DFT results

## FeTiSiO₅ [C2/c], double counting: following, kelvin: 600
PBEsol+DMFT at 600 K results
magnetic ions' share of the states at the poorer edge of the gap by DMFT, taken as 0 if there is no gap or a wide band sets it: 2 %

## NaCrVF6 [Pc]
r²SCAN results
volume: 12.4 Å³ per atom

## TaBrCl₄ [Pmmn]
r2SCAN+rVV10 results
density: 3.52 g/cm³
energy above competing phases: 58 meV/atom
cohesive energy: 3.99 eV/atom

## Ca₃Hg [Pnma]
GGA-PBE results
magnetic moment: 0.00 μB per atom

## BePdF₆ [R3̄]
r²SCAN results
magnetic moment: 0.00 μB per atom

## CH₅PO [C2/m]
HSE06+D3 results
calculated least direct gap: 3.87 eV
density: 1.32 g/cm³

## RbCo₄O₈ [I4/m]
r²SCAN results
density: 5.80 g/cm³
energy above competing phases: -21 meV/atom
cohesive energy: 4.59 eV/atom
states at Fermi level: 0.17 per eV per atom

## Cs₂MgTi₅O₁₂ [C2]
r2SCAN+rVV10 results
density: 4.18 g/cm³
energy above competing phases: -10 meV/atom
cohesive energy: 6.31 eV/atom